Calculated properties

Calculations on monoclinic ordered W0.25Mo0.75O3 (space group No. 6) (+1.5% biaxial strain in the (001) plane, other dimensions held) with DFT-LDA yield an electron effective mass of 1.09 electron masses.

With GGA-PBEsol, we obtain for monoclinic sodium chromite (space group No. 12) (-3% biaxial strain in the (001) plane) (remark: doubtful) an electron effective mass of 1.66 electron masses.

Calculations on LiNbO3-type lithium tantalate with r²SCAN yield an electron effective mass of 1.09 electron masses.

Calculations on orthorhombic Sr2BiTaO6 (space group No. 25) (on the lattice of Ca2BiTaO6) with rVV10 yield an electron effective mass of 2.53 electron masses.

With GGA-PBE, we obtain for orthorhombic Mg2Cd2Se3Te (space group No. 25) an electron effective mass of 0.13 electron masses.

With GGA-PBEsol, we obtain for monoclinic ordered Sc0.5In0.5N (space group No. 12) (+1% biaxial strain in the (001) plane) (remark: doubtful) an electron effective mass of 0.17 electron masses.

Calculations on cubic barium titanate with GGA-PBE (remark: doubtful: the differences between the cells may be largely numerical noise or rounding) yield an electron effective mass of 0.60 electron masses. Measurements on BaTiO3 (P4mm) find an electron mass of 6.5 m_e.

With GGA-PBE, we obtain for monoclinic ordered GaP0.5As0.5 (space group No. 6) (+2.4% biaxial strain in the (010) plane, other dimensions held) (remark: doubtful: the gap is so narrow that the bands may be inverted) an electron effective mass of 0.03 electron masses.

Calculations on trigonal ordered In0.5Ga0.5N (space group No. 156) with GGA-PBEsol yield an electron effective mass of 0.05 electron masses.

With mBJ, we obtain for monoclinic Rb2PbGeO4 (space group No. 5) (remark: doubtful) an electron effective mass of 1.99 electron masses.

With rev-vdW-DF2, we obtain for orthorhombic ordered Mo0.75W0.25Te2 (space group No. 44) (+1% biaxial strain in the (010) plane) (remark: doubtful) an electron effective mass of 0.51 electron masses.

Calculations on SnS2 (space group I4/m) (-0.75% uniaxial strain along [001]) with GGA-PBEsol yield an electron effective mass of 0.16 electron masses.

With GGA-PBEsol, we obtain for orthorhombic ordered Ge0.5Si0.5O2 (space group No. 65) (+1% uniaxial strain along [100]) an electron effective mass of 0.33 electron masses.

With GGA-PBE, we obtain for cubic BaSrHf2O6 (space group No. 225) an electron effective mass of 0.46 electron masses.

With SCAN, we obtain for cubic In2SiF6 (space group No. 225) an electron effective mass of 0.54 electron masses.

With GGA-PBE, we obtain for monoclinic Hf3Si3N8 (space group No. 6) an electron effective mass of 0.79 electron masses.

Calculations on orthorhombic ordered Mg0.75Zn0.25O (space group No. 65) (-1.6% uniaxial strain along [010]) with PBE+D3(BJ) yield an electron effective mass of 0.30 electron masses.

With GFN1-xTB (tight binding), we obtain for monoclinic B4N3P (space group No. 8) (+1.5% biaxial strain in the (001) plane) an electron effective mass of 2.07 electron masses.

With GGA-PBEsol, we obtain for cubic BaCaTi2O6 (space group No. 225) an electron effective mass of 0.55 electron masses.

Calculations on orthorhombic Pb3ZrTi2O9 (space group No. 65) with DFT-LDA yield an electron effective mass of 0.66 electron masses.

With r²SCAN+D3(BJ), we obtain for Al5P2As3 (space group Imm2) (remark: doubtful) an electron effective mass of 0.33 electron masses.

With GGA-PBEsol, we obtain for γ-TaNO (-1% uniaxial strain along [010]) (remark: doubtful) an electron effective mass of 0.78 electron masses.

With r²SCAN, we obtain for Sc3YAl2N6 (space group Pmm2) (remark: doubtful) an electron effective mass of 0.34 electron masses.

With GGA-PBE, we obtain for tetragonal Sr2TiSnO6 (space group No. 83) (-0.75% biaxial strain in the (110) plane) an electron effective mass of 0.45 electron masses.